Computed values

We ran r²SCAN on Co2Ni2Pt5 (C2/m) and found that its sizes of spin moments (with spin-orbit coupling, Co) is 2.20 μB, its sizes of spin moments (with spin-orbit coupling, Ni) is 0.92 μB, its sizes of spin moments (with spin-orbit coupling, Pt) is 0.38 μB and its net spin moment (with spin-orbit coupling) is 7.71 μB per formula unit. When rhombohedral magnesium gold aluminum germanide (MgAuAl4Ge2) (R-3m, #166) is calculated with r²SCAN, the unscreened plasma energy of free electrons is 3.85 eV, the least unscreened plasma energy over polarisations is 3.23 eV, the lowest plasmon is 15.84 eV, the sunlight absorbed by an opaque piece is 53 %, the daylight through a 10 nm film is 24 % and the width of hyperbolic range is 0.00 eV. When monoclinic sodium uranium neptunium sulfide (Na2UNp2S6) (C2/m, #12) is calculated with HSE, the calculated least direct gap is 1.69 eV. When SrFe2OSe2 (Pmmn) is calculated with r²SCAN, the mean Bader charge (Sr) is 1.57 e, the mean Bader charge (Fe) is 1.00 e, the mean Bader charge (O) is -1.32 e and the mean Bader charge (Se) is -1.12 e. When monoclinic sodium lithium molybdenum fluoride (NaLiMoF6) (C2/c, #15) is calculated with r²SCAN+U, the formation energy is -2.94 eV/atom. We ran r²SCAN on Gd4UN5 (I4/m) and found that its volume is 15.1 Å³/atom. We ran r²SCAN on Ca2Zn3Ga5 (Ibam) and found that its mean Bader charge (Ca) is 1.39 e, its mean Bader charge (Zn) is -0.30 e and its mean Bader charge (Ga) is -0.37 e. When monoclinic AmV(PO4)2 (C2/m, #12) is calculated with r²SCAN+U shifted to the HSE06 gap, the refractive index at long wavelengths is 1.80, the electronic permittivity is 3.23, the refractive index at 589 nm is 1.84, the birefringence at long wavelengths is 0.065, the birefringence at 589 nm is 0.074 and the onset of direct absorption at 1 per μm is 2.69 eV. We ran HSE on monoclinic C14H12O8SZn (P2/c, #13) and found that its calculated least direct gap is 4.37 eV and its calculated band gap with spin-orbit coupling is 4.37 eV. We ran HSE on orthorhombic Cs2KAlBi2 intermetallic (Ibam, #72) and found that its calculated least direct gap is 1.04 eV, its calculated band gap with spin-orbit coupling is 0.56 eV and its calculated least direct gap with spin-orbit coupling is 0.62 eV. When trigonal TiMnPt2Ga2 intermetallic (P-3m1, #164) is calculated with r²SCAN, the interband ε2 (3 eV) is 12 and the interband ε2 (5 eV) is 9.7. We ran r²SCAN on rhombohedral Ba17Sr12 intermetallic (R3m, #160) and found that its magnetisation is 0.012 T and its spin polarisation at Fermi level is 6 %. When CaV(CO3)2 (R-3) is calculated with r²SCAN+U, the electron mass (in the ab plane) is 2.2 m_e and the electron mass (along c) is 3.3 m_e. We ran r²SCAN on La4Ge5Si2 (P2/m) and found that its mean Bader basin volume (La) is 23.3 Å³, its mean Bader basin volume (Ge) is 25.1 Å³ and its mean Bader basin volume (Si) is 21.9 Å³. When monoclinic CdSeO4·H2O (P21/c, #14) is calculated with r²SCAN, the electrons per atom (filled shells, O 2p) is 5.0 and the band centre from the valence band top (filled shells, O 2p) is -2.50 eV. When orthorhombic WRhPt intermetallic (Imm2, #44) is calculated with r²SCAN, the mean Bader basin volume (W) is 13.2 Å³, the mean Bader basin volume (Rh) is 14.5 Å³ and the mean Bader basin volume (Pt) is 16.6 Å³.